First-principles data

adsorbate-free W(100), one impact of a neutral 25 eV He atom, incident along the normal, on a line that passes 0.70 Å from W at the top and 1.57 Å from W 1.5 Å below the top, slab at 0 K
functional: r2SCAN molecular dynamics
remark: not checked against measurements; one trajectory, not a mean
number of broken bonds remaining in the slab: 0.00

adsorbate-free Mo(110), one impact of a neutral 35 eV Ar atom, incident along the normal, on a line that passes 0.87 Å from Mo at the top and 0.84 Å from Mo 2.1 Å below the top, slab at 0 K
functional: r2SCAN molecular dynamics
remark: not checked against measurements; one trajectory, not a mean
number of broken bonds remaining in the slab: 0.00

bare Pt(111), one impact of a neutral 4 eV Xe atom, incident at 45° from the normal, on a line that passes 0.44 Å from Pt at the top and 1.89 Å from Pt at the top, slab at 0 K
functional: r2SCAN molecular dynamics
remark: not checked against measurements; one trajectory, not a mean
number of broken bonds remaining in the slab: 0.00

adsorbate-free Ru(0001), one impact of a neutral 5 eV H atom, impact along the surface normal, target point offset 0.1 Å from the highest Ru, lateral distances 0.10 Å to top Ru and 1.48 Å to subsurface Ru (2.0 Å deep), substrate temperature 0 K
functional: r2SCAN molecular dynamics
remark: not checked against measurements; one trajectory, not a mean; leaves out the loss to the electrons, which may be larger
number of broken bonds remaining in the slab: 0.00

bare Si(100), with buckled dimers (p(2×2)), one impact of a neutral 50 eV Ar atom, incident at 55° from the normal, on a line that passes 0.80 Å from Si at the top and 1.31 Å from Si 1.4 Å below the top, slab at 0 K
functional: r2SCAN molecular dynamics
remark: not checked against measurements; one trajectory, not a mean
number of the slab's bonds left broken (between the atoms that remain, after relaxing): 8
number of new bonds in the slab (between the atoms that remain, after relaxing): 14

(0001) surface of graphite, one impact of a neutral 48 eV Ar atom, incident along the normal, on a line that passes 0.08 Å from C at the top and 1.36 Å from C at the top, slab at 0 K
functional: r2SCAN molecular dynamics
remark: not checked against measurements; one trajectory, not a mean
number of broken bonds remaining in the slab: 0.00

slab of Si0.5Ge0.5(100)-(2×1) with one Cl at each end of every surface dimer, one impact of a neutral 25 eV Ar atom, incident along the normal, aimed at a point 0.1 Å from the highest atom, which is Cl, on a line that passes 0.10 Å from Cl 2.0 Å above the top and 0.75 Å from Ge at the top, slab at 0 K
functional: r2SCAN molecular dynamics
remark: not checked against measurements; one trajectory, not a mean
number of the slab's bonds left broken (between the atoms that remain, after relaxing): 6
number of new bonds in the slab (between the atoms that remain, after relaxing): 8

adsorbate-free Cu(111), one impact of a neutral 5 eV O atom, impact along the surface normal, target point offset 0.1 Å from the highest Cu, lateral distances 0.10 Å to top Cu and 1.36 Å to subsurface Cu (2.1 Å deep), substrate temperature 0 K
functional: r2SCAN molecular dynamics
remark: not checked against measurements; one trajectory, not a mean
number of broken bonds remaining in the slab: 0.00

fluorinated m-HfO2(-111) (18.3 F/nm²), one impact of a neutral 5 eV H atom, incident along the normal, aimed at a point 0.1 Å from the highest Hf atom, on a line that passes 0.54 Å from F 1.8 Å above the top and 0.10 Å from Hf at the top, slab at 0 K
functional: r2SCAN molecular dynamics
remark: not checked against measurements; one trajectory, not a mean
number of broken bonds remaining in the slab: 0.00

single-layer MoS2, one impact of a neutral 75 eV Ar atom, incident along the normal, aimed at a point 0.1 Å from the middle of the widest gap between the top atoms, on a line that passes 1.73 Å from S at the top and 1.87 Å from S at the top, slab at 0 K
functional: r2SCAN molecular dynamics
remark: not checked against measurements; one trajectory, not a mean
number of broken bonds remaining in the slab: 0.00

amorphous SiO2 with 1.4 free OH per nm², one impact of a neutral 25 eV Ar atom, incident along the normal, aimed at a point 0.1 Å from the middle of the widest gap between the top atoms, on a line that passes 0.78 Å from O 3.4 Å below the top and 1.48 Å from Si 3.7 Å below the top, slab at 0 K
functional: r2SCAN molecular dynamics
remark: not checked against measurements; one trajectory, not a mean; a learned potential made the glass
number of broken bonds remaining in the slab: 0.00

restructured model of amorphous Si3N4 containing NH2 and NH, one impact of a neutral 25 eV Ar atom, incident along the normal, aimed at a point 0.1 Å from the middle of the widest gap between the top atoms, on a line that passes 1.87 Å from H 2.1 Å below the top and 0.54 Å from N 3.1 Å below the top, slab at 0 K
functional: r2SCAN molecular dynamics
remark: not checked against measurements; a longer run might end differently; one trajectory, not a mean; a learned potential made the glass
number of broken bonds remaining in the slab: 0.00

free monolayer of h-BN, one impact of a neutral 75 eV Ar atom, incident along the normal, aimed at a point 0.1 Å from the highest B atom, on a line that passes 0.10 Å from B at the top and 1.38 Å from N at the top, slab at 0 K
functional: r2SCAN molecular dynamics
remark: not checked against measurements; one trajectory, not a mean
number of the slab's bonds left broken (between the atoms that remain, after relaxing): 0.00